First-principles data

crystal, space group, case, theory, remark, result, experiment
Ti2NbCo, P4/mmm, "(110) surface, 8.5 Å film", PBEsol, -, γ_surf 2.17 J m-2, -
CdZn4Te5, #8, -, DD-r²SCANH, -, computed largest eigenvalue gap in the neighborhood of the Fermi level 2.173 eV; computed E_gap (HOMO-LUMO) 2.173 eV, -
Sc2IrPt3, #166, -, r2SCAN, -, "c33 344.2 GPa; c44 73.96 GPa; Hill-averaged Poisson ratio 0.319; speed of sound (longitudinal, polycrystalline) 4.774 km s⁻¹; polycrystalline shear wave velocity 2.460 km s⁻¹; elastic Debye temperature θD 317.9 K", -
Ga5Al7, C2/m, "(100) surface, 19.7 Å film", HSE03, doubtful, density of electronic states g(E) within roughly 0.2 eV on either side of the Fermi level 0.351 states/eV per atom, -
AgInSbS4, #74, -, PET-OMat-S (machine-learned potential), -, "G_VRH 14.80 GPa; E_VRH 40.92 GPa; Hill-averaged Poisson ratio 0.382; speed of sound (longitudinal, polycrystalline) 4.055 km s⁻¹; polycrystalline shear wave velocity 1.771 km s⁻¹; elastic Debye temperature θD 207.1 K", -
tetragonal Pt3Al, #127, "point defect As(Al), 1 in 8", HSE06, -, density of electronic states g(E) within roughly 0.4 eV on either side of the Fermi level 0.375 states/eV per atom, -
MgY2Ag, Fm-3m, "Au substituting for Ag, 1 in 8", r²SCAN+D3(BJ)+SOC, doubtful: it includes the strain energy of another functional's geometry, substitution energy -1.26 eV, -
Sr2CaPt7Al2, #12, -, HSE06, -, density of electronic states g(E) within roughly 0.4 eV on either side of the Fermi level 0.289 states/eV per atom, -
PdHg, #198, "(001) surface, 10.4 Å film", v2-sregTM, -, density of electronic states g(E) within roughly 0.2 eV on either side of the Fermi level 0.321 states/eV per atom, -
MgCdI4, #10, "sheet, 1 layer", LDA, -, energy of cleavage 0.18 J m-2, -
Ti2ZnSn, I4/mmm, "Zr substituting for Ti, 1 in 18", r2SCAN, -, density of electronic states g(E) within roughly 0.4 eV on either side of the Fermi level 0.701 states/eV per atom, -
Zr3In2Al, #123, "point defect H(i)⁰, 24-atom cell", WC, -, density of electronic states g(E) within roughly 0.4 eV on either side of the Fermi level 0.668 states/eV per atom, -
MnFeB2, #38, "(010) surface, 7.2 Å film", HSE06, doubtful: it includes the strain energy of another functional's geometry, γ_surf 2.99 J m-2, -
Ag2Zn2Sn, #127, "point defect Li(Zn), 1 in 12", PBEsol, -, density of electronic states g(E) within roughly 0.4 eV on either side of the Fermi level 0.285 states/eV per atom, -
Fe3As, #221, -, rVV10+SOC, -, density of electronic states g(E) within roughly 0.2 eV on either side of the Fermi level 1.455 states/eV per atom; highest spin magnetic moment among all atomic sites 2.007 Bohr magnetons; largest magnitude of the atomic orbital moment μL 0.051 Bohr magnetons, -
Sr12Cd8GeP15, #8, -, HSE06, -, computed E_gap (HOMO-LUMO) 0.000 eV, -
Sr5Al5Sn, #187, "point defect Pb(Al) (3-fold site), 1 in 20", r2SCAN, -, density of electronic states g(E) within roughly 0.4 eV on either side of the Fermi level 0.320 states/eV per atom, -
LaZrSbO6, P312, "(11-20) surface, 8.1 Å film", PBEsol, -, IP 6.67 eV, -
body-centered cubic Mo, -, "point defect Ti(Mo), 1 in 32", optB88-vdW, -, density of electronic states g(E) within roughly 0.4 eV on either side of the Fermi level 0.646 states/eV per atom, -
Cr4TiSe8, P-3m1, "Bi substituting for Se (4-fold site), 1 in 16", rMS-RPBEl, -, density of electronic states g(E) within roughly 0.4 eV on either side of the Fermi level 0.326 states/eV per atom; spin polarization near the Fermi level 24.54 %; net spin magnetic moment per cell 23.13 Bohr magnetons; highest spin magnetic moment among all atomic sites 3.055 Bohr magnetons, -
Ta4Mn, #87, "(100) surface, 10.8 Å film", HSE06, -, computed Eg 0.00 eV, -
Pt5Ni4, #12, "(001) surface, 15.1 Å film", PBEsol+DMFT, -, computed Eg 0.00 eV, -
A15 Nb3Te, -, -, AM05, -, computed Eg 0.00 eV, "band gap 0 eV (A15, a metal, no gap)"
RuIn3, #136, "(100) surface, 14.0 Å film", HSE12s, -, computed Eg 0.00 eV, -
GaAl3N2P2, #156, "(11-20) surface, 7.0 Å film", HISS, -, IP 6.06 eV, -
A15 V3Pd, -, "point defect Rh(Pd), 1 in 8", HSE06, -, density of electronic states g(E) within roughly 0.4 eV on either side of the Fermi level 0.866 states/eV per atom, -
Ta5Ru, -, "(010) film, about 14 Å thick ({110} on the underlying cubic axes), with Hf for the outermost Ta", PBEsol, -, work function 4.61 eV, -
La3Pt2Si4, #12, "point defect V(La)⁰ (site 2 of 2), 27-atom cell, from the pure elements", PBEsol, -, E_form 4.78 eV, -
CaLa2SnO, P4/mmm, "neutral Ca vacancy, 30-atom cell", PBEsol, -, density of electronic states g(E) within roughly 0.4 eV on either side of the Fermi level 0.693 states/eV per atom, -
SrAu2SiSe4, #23, "(100) surface, 9.8 Å film", PBEsol+D3, doubtful: it includes the strain energy of another functional's geometry, γ_surf 0.82 J m-2, -
HfV6P4, #187, "point defect Vac(P)⁰ (6-fold site), 33-atom cell, from the pure elements", HSE06, doubtful: it includes the strain energy of another functional's geometry, E_form 3.96 eV, -
ZrNiSi, #62, -, MS-PBEl, -, computed Eg 0.00 eV, -